DFT results

With LDA, we obtain for a free-standing 2D crystal of Zn₂PCl an IP of 4.41 eV.
With rev-vdW-DF2, we obtain for a free-standing 2D crystal of SnSSe (Cm, no. 8) (1-layer) (remark: doubtful) an IP of 6.33 eV.
With LDA, we obtain for the (112̄0) surface plane of ZrTaC₂ (R3̄m, no. 166) (6.4 Å thick film) an E_vac − EF of 3.63 eV.
With PBEsol, we obtain for a P substitutional on Si (next to 4 Si) in GeSi₂ (P3m1, no. 156) (substitution level 1/36) a unit cell dimension a of 3.894 Å, a c lattice constant of 9.476 Å, a mean dopant-site bond length (CN = 4) of 2.356 Å and an atomic volume change ΔΩ/Ω0 of -0.481 %.